First-principles data

Ge2LaRhZn(100) surface in I-4m2, #119, t_film = 4.2 Å / GGA-PBEsol / E_surf 1.28 J m⁻²